First-principles data

When the Ga knock-on in GaSb (gallium antimonide) (space group F4̄3m) (E_PKA = 13.1 eV, single run, coordination 4 Sb, 144-atom box, 0 K, recoil angle ≈3° to [100] and 53° to a PKA-to-neighbor bond vector, impact parameter b = 2.0 Å for Sb 4.7 Å ahead) is calculated with r2SCAN molecular dynamics, the distance of the struck atom from its site (at 6.76 fs) is 0.40 Å, the distance of the struck atom from its site (at 8.67 fs) is 0.52 Å, the distance of the struck atom from its site (at 12.59 fs) is 0.74 Å, the distance of the struck atom from its site (at 18.79 fs) is 1.07 Å, the distance of the struck atom from its site (at 25.42 fs) is 1.41 Å and the distance of the struck atom from its site (at 39.62 fs) is 2.08 Å.
We ran r2SCAN-D4//ωB97X-D3(BJ) on the process e⁻ + TeCl(NiPr₂) → TeCl⁻ + NiPr₂ (DEA, gas phase) (remark: not checked against measurements) and found that its thermochemical threshold energy at 0 K is -0.43 eV.
When the Zr_Y-Hf_Y complex in C-type yttria (charge +1, spin 1/2, on the Y site with 6 O at a mean 2.28 Å and the Y site with 6 O at a mean 2.28 Å, about C1 symmetry, nucleus: O with 1 Zr at 2.13 Å and 3 Y at 2.26 to 2.33 Å, 2.13 Å from the atom with the most spin) is calculated with PBEsol on HSE06 geometries, the isotropic ¹⁷O hyperfine coupling a is -8.10 MHz, the axial ¹⁷O hyperfine coupling b (A∥ = a + 2b) is -4.54 MHz, the quadrupole coupling eQVzz/h of ¹⁷O is -1.28 MHz and the net spin on the atom (in its Voronoi cell) is 0.074 electrons.
We ran r2SCAN+rVV10 on a single Pt adatom on monolayer 1T-HfSe2 (remark: this method missed its lab check on barriers) and found that its hopping diffusion barrier in the easiest direction is 0.603 eV.
We ran optB86b-vdW on r2SCAN geometries on Bi diffusion by exchange with a vacancy in ZrC (zirconium monocarbide) (space group Fm3̄m) (substitutional on the C site, paired with V_C) (remark: the same calculation in r2SCAN missed its lab check) and found that its activation energy of diffusion at a fixed vacancy concentration is 3.40 eV.
When the V_Nb-Cr_Nb complex in Nb (niobium metal) (space group Im3̄m) (most stable configuration on the diffusion path) is calculated with GGA-PBEsol (remark: this method missed its lab check), the lowest principal value of the elastic dipole (positive if it expands the crystal) is -16.6 eV, the middle principal value of the elastic dipole (positive if it expands the crystal) is -16.6 eV and the highest principal value of the elastic dipole (positive if it expands the crystal) is -15.5 eV.
We ran rev-vdW-DF2 on SiH₃ adsorbed on Si-terminated MnP-structured RhSi(011) (b < a < c) precovered with 10.1 F nm⁻² (in-plane cell area 1.58 nm²) (remark: the surface itself rearranges; the layer rearranges into a lower form than its reference; the layer has a lower arrangement that the search missed; may include a further rebuilding of the surface) and found that its shortest bond from adsorbate Si to surface Rh is 2.35 Å, its shortest bond from adsorbate H to surface Rh is 1.74 Å and its longest Si-H bond length within the adsorbate is 1.67 Å.
We ran DD-PBE0 on HSE06 geometries on the Si_N-C_N complex in beta-silicon nitride (charge +1, spin 1/2, on the N site with 3 Si at a mean 1.73 Å and the N site with 3 Si at a mean 1.73 Å, about C1 symmetry, nucleus: Si with 3 N at 1.70 to 1.72 Å and 1 Si at 2.21 Å, 2.21 Å from the atom with the most spin) (remark: this charge is never the stable one) and found that its net spin on the atom (in its Voronoi cell) is 0.036 electrons.
When the aqueous cleavage of the Si-Si bond of SiHF-Si on an edge of a ten-atom cage cut from silicon and capped with H, as on a (100) face (a cluster model of silicon) by acid hydrolysis with H3O⁺ (explicit solvation by 3 further H2O, 1 mol dm⁻³ etchant, by an associative mechanism) is calculated with r2SCAN-D4/SMD//B3LYP-D4 (remark: this method missed its lab check; probably too high, as the hydronium must stay beside the bond), the Gibbs energy of the reactant complex relative to the separated reactants (25 °C) is 35.7 kJ/mol, the Gibbs energy of the first transition state relative to the separated reactants (Si-O forms and 2 H transfers, 25 °C) is 127.0 kJ/mol, the Gibbs energy of the intermediate relative to the separated reactants (adduct, 25 °C) is 112.6 kJ/mol, the Gibbs energy of the second transition state relative to the separated reactants (Si-Si breaks and 2 H transfers, 25 °C) is 148.1 kJ/mol and the Gibbs energy of the product complex relative to the separated reactants (25 °C) is -26.8 kJ/mol.
We ran RPBE//rev-vdW-DF2 on the reaction CO* → C* + O* on Si-terminated TaSi2(10-12) precovered with 5.9 O per nm² (in-plane cell area 1.53 nm²) (remark: the barrier may be too high, as the path starts above the reactants' lowest state; the surface itself rearranges) and found that its energy of the transition state less that on the clean surface, both relative to the gas is 0.09 eV.
When the point defect Ru_Ti in tetragonal STO (net magnetization 2 μB (q = +2), 3 μB (q = +1)) is calculated with r2SCAN + one-dimensional multiphonon theory with HSE06 coupling (remark: depends on the cell's size; may include a distortion of the host itself; other routes probably dominate; such values missed their lab check badly, and real capture can be far faster), the direct multiphonon capture cross-section at 300 K (electron capture at charge +2) is 4.1e-22 cm².
When the N_O-F_O complex in MgO (magnesia) (space group Fm3̄m) (charge +1, spin 1/2, about C2 symmetry, nucleus: Mg with 4 O at 2.02 to 2.10 Å, 1 N at 2.10 Å and 1 F at 2.25 Å, 2.1 Å from the atom with the most spin, mean of 2 alike) is calculated with HSE (remark: the isotropic part lacks core polarization), the principal ²⁵Mg hyperfine value (smallest in size) is 2.26 MHz, the principal ²⁵Mg hyperfine value (middle in size) is 3.38 MHz and the principal ²⁵Mg hyperfine value (largest in size) is 3.40 MHz.
When the gas-phase reaction Hf(CH3O)3Cp + Si(NH2)4 → Hf(CH3O)3(NH2) + Si(NH2)3(cyclo[CHCHCHCHCH]) (second reactant: a molecular model of an amino group; surface modeled: silicon nitride) is calculated with ωB97X-D3(BJ), the reaction entropy at 298 K and 1 bar is 58.9 J/(mol K).
When Sc located at the Σ7 (321)[1̄11] symmetrical tilt grain boundary in body-centred cubic Mo (solute coverage of one atom per 0.93 nm²) is calculated with r²SCAN (remark: only its sign was checked against measurements), the Rice-Wang change in the work of separation per solute atom (negative if embrittling) (solute at its most stable site on either fracture surface) is -0.51 eV and the change in the work of separation per area (solute at its most stable site on either fracture surface) is -0.09 J/m².
We ran rev-vdW-DF2 on SiH₄ adsorbed on a Co/Si-terminated CoSi(100) slab already carrying 0.6 iPr-dad per nm² (1.56 nm² cell, iPr-dad: 1,4-diisopropyl-1,4-diazabutadiene) (remark: an adsorbed state may be short-lived) and found that its net Bader charge on the adsorbate is -0.09 e, its work function change on adsorption is 0.19 eV and its highest harmonic wavenumber of the adsorbate is 2086 cm-1.
We ran PBEsol on r2SCAN geometries on migration of the Pt interstitial in Nb₄N₃ (space group I4/mmm) (remark: not checked against measurements) and found that its migration barrier (within the (001) plane) is 3.54 eV, its upper bound on the migration barrier (in all three dimensions) is 4.21 eV and its solution energy at the highest saddle (against bulk Pt) is 7.47 eV.
When a Cl atom (bonded to 3 Cu of the surface) of reacted WO2Cl2 (split into ClO2W (on Cu) and Cl (on Cu)) on clean Cu(111) surface (surface coverage 1.14 nm⁻²) is calculated with r2SCAN ΔSCF on r2SCAN+rVV10 geometries (remark: not checked against measurements; other products may be lower), the core-level Cl 2p3/2 binding-energy shift (relative to Cl bonded to W in gaseous WO2Cl2, after adding the adsorbate-free surface's work function) is -3.73 eV, the initial-state part of the Cl 2p3/2 shift (relative to Cl bonded to W in gaseous WO2Cl2, after adding the adsorbate-free surface's work function) is -0.71 eV and the final-state (screening) part of the Cl 2p3/2 shift (relative to Cl bonded to W in gaseous WO2Cl2, after adding the adsorbate-free surface's work function) is -3.02 eV.
When the band of the Al-O stretch of OH bonded to two Al (mixed with the rock of CH3 bonded to Si; antisymmetric Si-C stretch of CH3 bonded to Si; one mode per cell) at the reacting site before the step O-SiMe3* + ZnEt2 → O-ZnEt* + SiMe3Et (earlier: SiMe3(NMe2) binds at O-H and loses NMe2 as HNMe2) on surface-hydroxylated α-Al₂O₃(0001) with bridge-bonded OH at an areal density of 15.3 nm⁻² (in-plane cell area of 1.4 nm²) is calculated with r2SCAN+rVV10 (remark: not checked against measurements), the infrared intensity (per cell, field normal to the surface) is 13 km/mol.
We ran r2SCAN ΔSCF on r2SCAN+rVV10 geometries on a C atom (in C4H10AlO; bonded to 3 H and Al) of the adsorbed product of the step AlMe2(OiPr) → AlMe(OiPr)* + Me* on clean Al(111) surface (surface coverage 0.91 nm⁻²) (remark: not checked against measurements; the product may have lower forms) and found that its initial-state part of the C 1s shift (relative to C bonded to 3 H and Al in gaseous AlMe2(OiPr), after adding the adsorbate-free surface's work function) is 0.58 eV.
When 16-formula-unit rock-salt MgO supercell with 2 Al_Mg and 1 V_Mg (lowest-energy configuration in the search, zero-stress geometry, symmetry I4/mmm) is calculated with r2SCAN+rVV10 (remark: not checked against measurements), the share of O in the valence band edge is 0.98, the share of O in the conduction band edge is 0.52, the share of Mg in the conduction band edge is 0.37 and the share of Al in the conduction band edge is 0.12.
We ran r2SCAN on HSE06 geometries on the Ti_Hf-Sc_Hf complex in ordered Hf₀.₅Zr₀.₅O₂ (space group Pc) (polar orthorhombic phase, Hf and Zr in alternate (001) planes, charge 0, spin 1/2, about C1 symmetry, nucleus: O with 1 Hf at 2.02 Å, 1 Zr at 2.13 Å and 1 Sc at 2.16 Å, 2.71 Å from the atom with the most spin) (remark: a lower, rearranged state exists; the sign means little, as η is near 1) and found that its quadrupole coupling eQVzz/h of ¹⁷O is -0.69 MHz.
We ran HSE06-D3(BJ)//r2SCAN+rVV10 with a ωB97M-V cluster correction on the etch step Cl(g) → Cl (on its neighbour Si), with the surface's C-Si (the named bond) parted (the first reaction of Cl• near the C-Si dimer bond of (*Si)2(*SiCl)CCl; C in place of the reacting Si atom) on Cl-terminated Si(100)-(2×1), one Cl per dimer atom (surface area of 1.18 nm² per cell) (remark: r2SCAN+rVV10 missed its lab check on barriers; another bond may react more easily; semilocal DFT tends to lower or remove radicals' barriers; the etchant has already bound at the start; the saddle may be that of another motion) and found that its activation barrier (from an intermediate) is 0.87 eV.
We ran HSE on an As vacancy decorated with 2 F near the interface of Al₂O₃ on an As-terminated GaAs(001) substrate (0.7 Å below the upper Al₂O₃/As-terminated GaAs(001) interface (interface 1), in the GaAs) (remark: one site in one model; the defect moves or rebonds away from this site) and found that its net spin moment (charge state +1) is 0.00 μB.
We ran r²SCAN on Cd-substituted InAlP₂ (P-4m2, 3.12% of In atoms replaced, dopant density 3.4×10²⁰ cm⁻³) (non-SOC calculation, ordered alloy host at its undoped r2SCAN lattice constants, periodic neutral impurity array) (remark: the same calculation in HSE06 missed its lab check) and found that its optical effective mass (undoped host with as many holes in rigid bands) is 0.589 m_e and its unscreened plasma energy (undoped host with as many holes in rigid bands) is 0.893 eV.
We ran ωB97X-D3(BJ) on the gas-phase reaction Al(CH3CH(CH3)O)(CH3)2 + SiCl(OSiH3)3 → Al(CH3CH(CH3)O)(CH3)Cl + Si(CH3)(OSiH3)3 (second reactant: a molecular model of a chloride; surface modeled: silica) and found that its Al-C distance (reacting bond in the first reactant) is 1.95 Å, its Al-C Mayer bond order (reacting bond in the first reactant) is 1.08, its Hirshfeld charge on the Al in the first reactant is 0.61 e, its Si-Cl distance (reacting bond in the second reactant) is 2.06 Å, its Si-Cl Mayer bond order (reacting bond in the second reactant) is 1.12 and its Hirshfeld charge on the Si at the reaction site in the second reactant is 0.57 e.
We ran DD-PBE0 on HSE06 geometries on the F_O-F_O complex in rutile titania (space group P4₂/mnm) (charge 0, spin 1, about C2 symmetry, nucleus: O with 3 Ti at 1.89 to 2.03 Å, 2.03 Å from the atom with the most spin, mean of 2 alike) and found that its isotropic ¹⁷O hyperfine coupling a is 2.52 MHz, its axial ¹⁷O hyperfine coupling b (A∥ = a + 2b) is -1.02 MHz, its quadrupole coupling eQVzz/h of ¹⁷O is 1.26 MHz and its net spin on the atom (in its Voronoi cell) is 0.011 electrons.
When an ordered monolayer of the sulfonic acid C4H10O3S (R-SO3H → RSO3* + ½ H2, R = butyl) on bare Pt(111) surface (coverage 3.75 molecules nm⁻², 1 per surface cell) is calculated with rev-vdW-DF2 (remark: this kind of calculation missed its lab check; such tilts were far too large), the tilt of the tails from the surface normal is 42 degrees.
When an O atom (of a hydroxyl; neighbours Ga at 1.86 Å (which has 4 O), Ga at 1.91 Å (5 O); H at 0.991 Å; 0.99 Å from the defect) at interstitial H (charge -1; as a hydroxyl; nearest metals Ga at 2.5 Å, Ga at 2.5 Å, Ga at 2.7 Å, Ga at 3.2 Å and Ga at 3.2 Å) in Ga₂O₃ with an amorphous structure is calculated with HSE06 ΔSCF on r2SCAN geometries (remark: a learned potential made the glass; metals trap two of the electrons; without the cell's charged background, about 0.2 eV higher per unit of positive charge), the core-level O 1s binding-energy shift (relative to its element's mean in the defect-free film) is 0.40 eV.
We ran harmonic transition-state theory on rev-vdW-DF2 on the reaction SiH2I2* → SiHI2* + H* on Si-terminated PtSi(011) (axes b < a < c) precovered with 5.1 F per nm² (1.58 nm² cell) (remark: this method missed its lab check on clean surfaces' barriers; it may split as it lands) and found that its log10 of the forward rate constant in s⁻¹ (200 °C) is 8.0, its log10 of the forward rate constant in s⁻¹ (300 °C) is 8.8 and its log10 of the forward rate constant in s⁻¹ (400 °C) is 9.3.
When the recoil ejection of O from the surface of bare hexagonal La2O3(0001) (outermost O atom with 3 O-La bonds to the surface, 10.56 eV recoil along the outward surface normal, 1.20 nm² cell, 0 K, single trajectory) is calculated with r2SCAN molecular dynamics, the greatest force pulling the O back is 4.45 eV/Å, the rise of the O at the greatest force is 1.43 Å, the angle of its flight from the normal (as the O comes clear) is 1 degrees, the kinetic energy of its lateral motion (as the O comes clear) is 0.00 eV, the kinetic energy of the slab (as the O comes clear) is 0.18 eV and the largest displacement in the slab (as the O comes clear) is 0.26 Å.
When a surface O atom (bonded to H and Hf, and to Al of the adsorbate; level with the adsorbate-free surface's top heavy atom; one of 2 alike) beside intact adsorbed AlMeCl2 on OH-terminated amorphous HfO₂ (6.7 OH nm⁻²) (surface coverage 0.84 nm⁻²) is calculated with r2SCAN+rVV10 (remark: one small patch, and a learned potential made the glass; partly dissociated, with a bond stretched by over 18%), the bond length O-H is 0.96 Å, the bond length O-Hf is 2.18 Å and the bond length O-Al (to the adsorbate) is 1.84 Å.
When the point defect Sr_La in rhombohedral LAO (lowest formation energy configuration for each q) is calculated with HSEsol (remark: rough, as the host's stress is far from linear; the supercell may bias an open shell's anisotropy; not checked against measurements), the lowest principal value of the elastic dipole (positive if it expands the crystal) (charge 0) is -3.8 eV, the middle principal value of the elastic dipole (positive if it expands the crystal) (charge 0) is 2.2 eV and the highest principal value of the elastic dipole (positive if it expands the crystal) (charge 0) is 2.6 eV.